Cs2SCl2Br4 (I4/mmm); DFT-r2SCAN; E_f -1.13 eV/atom
YIrAl6 (P4/mmm); SevenNet-0 (machine-learned potential); E_f -0.51 eV/atom
Sc5Sb4S (Immm); mBEEF (remark: doubtful: it includes the strain energy of another functional's geometry); E_f -1.18 eV/atom
La4CoBi2 (P21/m); SevenNet-l3i5 (machine-learned potential) (remark: doubtful: it relaxed to a cell whose proportions differ from the given one's by over 8%); E_f -0.65 eV/atom